Computed values

* ordered GaTe₀.₂₅Se₀.₅S₀.₂₅ (P3m1, #156): PBE+D3(BJ) volume 25.0 Å³/atom
* ordered NbWS₃.₅Se₀.₅ (P3m1, #156), neutral Nb interstitial, 36-atom host supercell, chemical potentials taken from the elemental phases: DFT-LDA (remark: doubtful: it includes the strain energy of another functional's geometry) formation energy 1.21 eV
* SnBiSbTe4 (R3m), neutral Sn-on-Bi antisite, 28-atom cell, from the pure elements: PET-OMAD-S (machine-learned potential) (remark: doubtful: it includes the strain energy of another functional's geometry) formation energy 0.00 eV
* RuPdGeSi (P2₁, #4): PET-MAD-S 1.6 (machine-learned potential) (remark: without LO-TO splitting) highest zone-center phonon frequency 322 cm-1
* ordered Sr₀.₂Ca₀.₈S (R3̄m, #166), (112̄0) facet, t_film = 8.1 Å: optB88-vdW (remark: doubtful: it includes the strain energy of another functional's geometry) surface energy 1.11 J/m2
* CsBiF6 (R-3): r2SCAN+rVV10 calculated band gap 3.40 eV
* Ge7C (P3m1), (11-20) surface, 9.5 Å film: r2SCAN meta-GGA (remark: doubtful: it includes the strain energy of another functional's geometry) surface energy 0.59 J/m2
* MnP-type PtGe (Pnma), (010) surface, 3.7 Å film: revPBE work function 4.64 eV
* InGa₂As₃ (Imm2, #44), (1 0 0) facet, t_film = 4.1 Å: HSEsol electron affinity 3.45 eV
* TaWS₂Se₂ (P3m1, #156), neutral W antisite on the Se site (next to 3 W), 24-atom host supercell, chemical potentials taken from the elemental phases: TPSS (remark: doubtful: it includes the strain energy of another functional's geometry) formation energy 5.28 eV
* YGa₃ (P6₃/mmc, #194), neutral Y antisite on the Ga site, 24 atoms per supercell: DFT (PBEsol) density of states within about 0.4 eV of the Fermi level 0.358 states/eV per atom
* SnSi₂ (Imma, #74), (1 1 0) facet, 7.7 Å film with H-terminated surfaces: rev-vdW-DF2 electron affinity 3.32 eV
* ordered W₀.₅Mo₀.₅Si₂ (C2/m, #12), (1 0 0) facet, t_film = 11.7 Å: DFT (PBE) density of states within about 0.2 eV of the Fermi level 0.388 states/eV per atom
* TaMoS₂Se₂ (P3m1, #156), Sc on the Ta site, 1 of 4 replaced: PBE+D3(BJ) substitution energy -0.45 eV
* BiSb₃Te₆ (Cm, #8): r2SCAN+D3(BJ) (remark: doubtful: the average over energy may be far from the value at the Fermi level itself, and can even change the other way) density of states within about 0.4 eV of the Fermi level 0.058 states/eV per atom
* ZrSiC2 (R3m), (11-20) surface, 6.6 Å film: PBE+rVV10L calculated band gap 0.74 eV
* cubic MnZrF₆ (Fm3̄m, #225): DFT (PBEsol) calculated widest gap near the Fermi level 2.368 eV, calculated gap between filled and empty levels 2.368 eV
* AlIn₂Ga₉Se₁₂ (P31m, #157): PBE+D3(BJ) mean electron effective mass 0.11 m_e
* Ge3N4 (P31c), neutral Ge vacancy (site 2 of 2), 28-atom cell: WC net spin moment of the cell 3.996 μB, largest spin moment on one atom 0.332 μB
* CdSiN2 (R3m), (11-20) surface, 9.4 Å film: SCAN (remark: doubtful: it includes the strain energy of another functional's geometry) surface energy 0.36 J/m2
* CrB-type VB: SevenNet-0 (machine-learned potential) formation energy -0.87 eV/atom; vs lab value: formation enthalpy -138.49 kJ/mol, or -0.71768 eV/atom (298 K)
* ordered Ge₀.₂₅Si₀.₇₅O₂ (P2/m, #10), Ga on the Si site (site 1 of 2), 1 of 12 replaced: r2SCAN meta-GGA calculated widest gap near the Fermi level 4.752 eV, calculated gap between filled and empty levels 0.000 eV
* Al2TeSe, neutral Te vacancy in a sheet, 36-atom cell: HSE06@PBE (remark: doubtful) ionization energy 5.59 eV
* bcc Au, (1 1 0) facet, t_film = 9.2 Å: PW91+SOC (remark: doubtful) density of states within about 0.2 eV of the Fermi level 0.319 states/eV per atom
* LaNi₂Ge₂ (I4/mmm, #139), (1 0 0) facet, t_film = 8.3 Å: DFT (PBE) density of states within about 0.2 eV of the Fermi level 0.686 states/eV per atom
* IrCuAl2 (P63mc), (10-10) surface, 10.8 Å film: PET-OMat-S (machine-learned potential) surface energy 1.96 J/m2
* Ge₂NCl (Pmn2₁, #31): rev-vdW-DF2 mean electron effective mass 0.41 m_e
* wurtzite ZnSe, (101̄0) facet, t_film = 3.4 Å: HSE06@PBE calculated band gap 3.30 eV; vs lab value: bulk ZnSe (wurtzite, P63mc): band gap 2.8 eV
* Mo₃Sn (P6₃/mmc, #194), (0001) facet, t_film = 9.3 Å: DFT (PBE) density of states within about 0.2 eV of the Fermi level 0.469 states/eV per atom
* Si5Ge3 (P1): rVV10 density of states within about 0.4 eV of the Fermi level 0.133 states/eV per atom
* RuFe2Ni (P4/mmm): r2SCAN meta-GGA (remark: doubtful: it includes the strain energy of another functional's geometry) formation energy 0.03 eV/atom
* Ti₂HfCN₂ (Immm, #71), (0 1 0) facet, t_film = 8.8 Å: DFT (PBEsol) surface energy 1.55 J/m2